Compound  Symmetry  System  Theory  Calculated max. energy gap near E<sub>F</sub> [eV]  Calculated ε(lowest unoccupied) − ε(highest occupied) [eV]
Sc<sub>2</sub>YInAl<sub>2</sub>N<sub>6</sub>  #1  neutral V<sub>Sc</sub> center (site 2 of 2), 36-atom cell  r²SCAN+D3(BJ)  1.690  0.187